Computed values

Formula  Symmetry  Method  Theoretical minimum direct energy gap [eV]
Ca$_3$AlO$_4$F  I4/mcm  PBEsol  5.138